Calculated properties

* a 4-atom Ta cluster on bare ZrN(100), lowest form found, unreacted with the surface: RPBE (remark: the same calculation in r2SCAN+rVV10 missed its lab check) per-atom dissociation energy of the supported cluster into isolated adatoms 1.75 eV, energy to remove one atom from the cluster as an isolated adatom 3.30 eV, formation energy per atom with respect to bulk metal 1.75 eV, E$_{b}$ = (E$_{slab}$ + n E$_{atom}$ − E$_{cluster}$/slab)/n 5.73 eV, energy required to break up into separate 2- and 2-atom clusters on the surface 2.68 eV
* supported Ni_3 cluster on bare c-TaN(100) with a distorted substrate, most stable configuration found, no reaction with the surface: r2SCAN+rVV10 (remark: this method missed its lab check; the slab's magnetism may be an artefact; a soft, vacancy-free slab, unlike the real crystal) per-atom dissociation energy of the supported cluster into isolated adatoms 0.44 eV, energy to remove one atom from the cluster as an isolated adatom 0.57 eV
* Co_n cluster (n = 2) on a clean wurtzite ZnO(10$\bar{1}$0) slab, most stable configuration found, no reaction with the surface: r2SCAN+rVV10 (remark: this method missed its lab check; rests on an intact structure that is metastable against reacting with the surface) per-atom dissociation energy of the supported cluster into isolated adatoms 0.43 eV, energy to remove one atom from the cluster as an isolated adatom 0.85 eV, E$_{b}$ = (E$_{slab}$ + n E$_{atom}$ − E$_{cluster}$/slab)/n 2.90 eV
* a 4-atom Mg cluster on bare β-Si3N4(0001), lowest form found, unreacted with the surface: r2SCAN+rVV10 (remark: this method missed its lab check; the intact adatom is only metastable; the surface is metastable, as it has a lower form) per-atom dissociation energy of the supported cluster into isolated adatoms -0.17 eV
* Nb_2 cluster on 1L-MoTe$_{2}$, most stable configuration found, no reaction with the surface: rev-vdW-DF2 (remark: the same calculation in r2SCAN+rVV10 missed its lab check; rests on an intact structure that is metastable against reacting with the surface; the flat form isn't level) per-atom dissociation energy of the supported cluster into isolated adatoms 1.17 eV, energy to remove one atom from the cluster as an isolated adatom 2.34 eV, formation energy per atom with respect to bulk metal 3.79 eV
* Sn_6 cluster on Ru(0001) fully covered with H occupying the fcc hollow sites, most stable configuration found, no reaction with the surface: PBEsol (remark: the same calculation in r2SCAN+rVV10 missed its lab check; includes the adatoms' reaction with the surface's H; a larger cell may hold a lower, longer shape; rests on an intact structure that is metastable against reacting with the surface) per-atom dissociation energy of the supported cluster into isolated adatoms -0.11 eV, energy to remove one atom from the cluster as an isolated adatom -0.85 eV
* a 2-atom Ag cluster on bare RuAl(110), lowest form found, unreacted with the surface: RPBE (remark: the same calculation in r2SCAN+rVV10 missed its lab check) per-atom dissociation energy of the supported cluster into isolated adatoms 0.09 eV, energy to remove one atom from the cluster as an isolated adatom 0.17 eV, formation energy per atom with respect to bulk metal -0.07 eV, E$_{b}$ = (E$_{slab}$ + n E$_{atom}$ − E$_{cluster}$/slab)/n 2.08 eV
* cluster of 2 Fe atoms on the 2×1-reconstructed Si(100) surface with one H adsorbed on each dimer atom, energetically lowest form found, including reactive binding to the surface: PBEsol (remark: the same calculation in r2SCAN+rVV10 missed its lab check; an atom lies within the surface; the lowest form lies wholly beneath the top layer; it reacts with the surface, and a lower structure may well be missing) per-atom dissociation energy of the supported cluster into isolated adatoms 0.10 eV, formation energy per atom with respect to bulk metal 1.23 eV, E$_{b}$ = (E$_{slab}$ + n E$_{atom}$ − E$_{cluster}$/slab)/n 4.43 eV
* Pt_2/1T-PtSe$_{2}$ (monolayer), most stable configuration found, no reaction with the surface: r2SCAN+rVV10 (remark: this method missed its lab check; rests on an intact structure that is metastable against reacting with the surface) per-atom dissociation energy of the supported cluster into isolated adatoms 0.37 eV, energy to remove one atom from the cluster as an isolated adatom 0.73 eV, formation energy per atom with respect to bulk metal 2.62 eV, E$_{b}$ = (E$_{slab}$ + n E$_{atom}$ − E$_{cluster}$/slab)/n 3.49 eV
* a 6-atom Mg cluster on bare CoSi2(111), ending in a Si-Co-Si trilayer, lowest form found, unreacted with the surface: RPBE (remark: the same calculation in r2SCAN+rVV10 missed its lab check; a larger cell may hold a lower, longer shape) per-atom dissociation energy of the supported cluster into isolated adatoms -0.72 eV, energy to remove one atom from the cluster as an isolated adatom -0.99 eV, formation energy per atom with respect to bulk metal -0.26 eV, E$_{b}$ = (E$_{slab}$ + n E$_{atom}$ − E$_{cluster}$/slab)/n 1.60 eV, energy required to break up into separate 4- and 2-atom clusters on the surface -2.11 eV, energy required to break up into separate 3- and 3-atom clusters on the surface -2.36 eV
* 2-atom Sb cluster on TiN(111) terminated by a complete O layer at the positions of the next N layer, most stable configuration found, no reaction with the surface: PBEsol (remark: the same calculation in r2SCAN+rVV10 missed its lab check; an idealized termination) per-atom dissociation energy of the supported cluster into isolated adatoms 0.94 eV, energy to remove one atom from the cluster as an isolated adatom 1.88 eV, E$_{b}$ = (E$_{slab}$ + n E$_{atom}$ − E$_{cluster}$/slab)/n 1.98 eV
* Mo_2 on clean IrO$_{2}$(110), most stable configuration found, no reaction with the surface: PBEsol (remark: the same calculation in r2SCAN+rVV10 missed its lab check; may include a change of the surface itself; rests on an intact structure that is metastable against reacting with the surface; the thin slab distorts) per-atom dissociation energy of the supported cluster into isolated adatoms 0.63 eV, energy to remove one atom from the cluster as an isolated adatom 1.27 eV, formation energy per atom with respect to bulk metal 0.83 eV, E$_{b}$ = (E$_{slab}$ + n E$_{atom}$ − E$_{cluster}$/slab)/n 6.29 eV
* a 3-atom Ti cluster on bare C54-TiSi2(001), lowest form found, including any reaction with the surface: PBEsol (remark: the same calculation in r2SCAN+rVV10 missed its lab check; may include a change of the surface itself; it reacts with the surface, and a lower structure may well be missing; the thin slab distorts; the surface is metastable, as it has a lower form) per-atom dissociation energy of the supported cluster into isolated adatoms -1.58 eV, formation energy per atom with respect to bulk metal 0.01 eV, E$_{b}$ = (E$_{slab}$ + n E$_{atom}$ − E$_{cluster}$/slab)/n 5.81 eV
* Au_3 on clean InP(110), most stable configuration found, no reaction with the surface: PBEsol (remark: the same calculation in r2SCAN+rVV10 missed its lab check; the program warned about an electronic state) per-atom dissociation energy of the supported cluster into isolated adatoms 0.59 eV, energy to remove one atom from the cluster as an isolated adatom 0.62 eV
* Fe6/Mo(110), most stable configuration found, no reaction with the surface: RPBE (remark: the same calculation in r2SCAN+rVV10 missed its lab check) per-atom dissociation energy of the supported cluster into isolated adatoms 0.30 eV, energy to remove one atom from the cluster as an isolated adatom 0.48 eV, formation energy per atom with respect to bulk metal 0.20 eV, E$_{b}$ = (E$_{slab}$ + n E$_{atom}$ − E$_{cluster}$/slab)/n 4.07 eV, energy required to break up into separate 4- and 2-atom clusters on the surface 0.51 eV, energy required to break up into separate 3- and 3-atom clusters on the surface 0.65 eV
* Nb_4 cluster on 1L-WSe$_{2}$, most stable configuration found, no reaction with the surface: r2SCAN+rVV10 (remark: this method missed its lab check; the intact adatom is only metastable) per-atom dissociation energy of the supported cluster into isolated adatoms 2.06 eV, energy to remove one atom from the cluster as an isolated adatom 3.08 eV
* Mg_3 on β-Mo$_{2}$N-structured tetragonal W$_{2}$N(001), bare surface, most stable configuration found, no reaction with the surface: RPBE (remark: the same calculation in r2SCAN+rVV10 missed its lab check; the surface is metastable, as it has a lower form) per-atom dissociation energy of the supported cluster into isolated adatoms 0.22 eV, energy to remove one atom from the cluster as an isolated adatom 0.40 eV, formation energy per atom with respect to bulk metal -0.31 eV, E$_{b}$ = (E$_{slab}$ + n E$_{atom}$ − E$_{cluster}$/slab)/n 1.65 eV
* Mn_2 on clean MgO(100), most stable configuration found, no reaction with the surface: r2SCAN+rVV10 (remark: this method missed its lab check) per-atom dissociation energy of the supported cluster into isolated adatoms 0.34 eV, energy to remove one atom from the cluster as an isolated adatom 0.68 eV, E$_{b}$ = (E$_{slab}$ + n E$_{atom}$ − E$_{cluster}$/slab)/n 1.32 eV
* 2-atom Zn nucleus on a substrate-free MoS$_{2}$ monolayer with one S vacancy for every 16 top S sites, most stable configuration found, no reaction with the surface: rev-vdW-DF2 (remark: the same calculation in r2SCAN+rVV10 missed its lab check; each separated part has a vacancy of its own; a cluster changed between flat and heaped in this method; the flat form isn't level) per-atom dissociation energy of the supported cluster into isolated adatoms 0.13 eV, energy to remove one atom from the cluster as an isolated adatom 0.27 eV
* rhodium cluster (n = 4) on a bare monoclinic-phase WO$_{3}$(001) substrate, most stable configuration found, no reaction with the surface: PBEsol (remark: the same calculation in r2SCAN+rVV10 missed its lab check) per-atom dissociation energy of the supported cluster into isolated adatoms 0.54 eV, formation energy per atom with respect to bulk metal 2.22 eV, E$_{b}$ = (E$_{slab}$ + n E$_{atom}$ − E$_{cluster}$/slab)/n 4.46 eV, energy required to break up into separate 2- and 2-atom clusters on the surface 1.99 eV
* 4-atom tungsten cluster supported on α-cristobalite SiO$_{2}$(101) with Si-H groups at a coverage of 4.9 nm⁻², most stable configuration found, no reaction with the surface: r2SCAN+rVV10 (remark: this method missed its lab check; rests on an intact structure that is metastable against reacting with the surface) per-atom dissociation energy of the supported cluster into isolated adatoms 3.22 eV, energy to remove one atom from the cluster as an isolated adatom 5.04 eV, formation energy per atom with respect to bulk metal 4.71 eV, E$_{b}$ = (E$_{slab}$ + n E$_{atom}$ − E$_{cluster}$/slab)/n 3.64 eV, energy required to break up into separate 2- and 2-atom clusters on the surface 5.31 eV
* Mg2/Rh(111), most stable configuration found, no reaction with the surface: RPBE (remark: the same calculation in r2SCAN+rVV10 missed its lab check) per-atom dissociation energy of the supported cluster into isolated adatoms -0.01 eV, energy to remove one atom from the cluster as an isolated adatom -0.02 eV, formation energy per atom with respect to bulk metal -0.73 eV, E$_{b}$ = (E$_{slab}$ + n E$_{atom}$ − E$_{cluster}$/slab)/n 2.07 eV
* Re_4 on clean GaN(10$\bar{1}$0), most stable configuration found, no reaction with the surface: HSE06+D3(BJ)//r2SCAN+rVV10 (remark: the same calculation in r2SCAN+rVV10 missed its lab check; rests on an intact structure that is metastable against reacting with the surface) per-atom dissociation energy of the supported cluster into isolated adatoms 1.70 eV, energy required to break up into separate 2- and 2-atom clusters on the surface 1.78 eV
* Zn3/Ag(111), most stable configuration found, no reaction with the surface: RPBE (remark: the same calculation in r2SCAN+rVV10 missed its lab check) per-atom dissociation energy of the supported cluster into isolated adatoms 0.13 eV, energy to remove one atom from the cluster as an isolated adatom 0.30 eV, formation energy per atom with respect to bulk metal 0.27 eV, E$_{b}$ = (E$_{slab}$ + n E$_{atom}$ − E$_{cluster}$/slab)/n 0.47 eV
* Sb_6/1T-SnS$_{2}$ (monolayer), most stable configuration found, no reaction with the surface: r2SCAN+rVV10 (remark: this method missed its lab check) per-atom dissociation energy of the supported cluster into isolated adatoms 1.56 eV, energy to remove one atom from the cluster as an isolated adatom 1.60 eV, E$_{b}$ = (E$_{slab}$ + n E$_{atom}$ − E$_{cluster}$/slab)/n 2.35 eV, energy required to break up into separate 4- and 2-atom clusters on the surface 1.49 eV, energy required to break up into separate 3- and 3-atom clusters on the surface 1.62 eV
* Mg_5 on clean TaC(100), most stable configuration found, no reaction with the surface: r2SCAN+rVV10 (remark: this method missed its lab check; a larger cell may hold a lower, longer shape) per-atom dissociation energy of the supported cluster into isolated adatoms 0.61 eV, energy to remove one atom from the cluster as an isolated adatom 0.58 eV, formation energy per atom with respect to bulk metal -0.07 eV, E$_{b}$ = (E$_{slab}$ + n E$_{atom}$ − E$_{cluster}$/slab)/n 1.89 eV, energy required to break up into separate 3- and 2-atom clusters on the surface 0.81 eV